{"compound": "*CH₃OH → *CH₃O + *H on Mo(110) predosed with bromine to 6.2 atoms nm⁻²", "system": "surface cell area 1.12 nm²", "method": "optB88-vdW//rev-vdW-DF2", "remark": "the same calculation in rev-vdW-DF2 missed its lab check on clean surfaces' barriers", "activation barrier from the adsorbed reactant [eV]": 0.49, "reverse activation barrier from the separately adsorbed products [eV]": 1.82, "energy of the transition state less that on the clean surface, both relative to the gas [eV]": 0.18}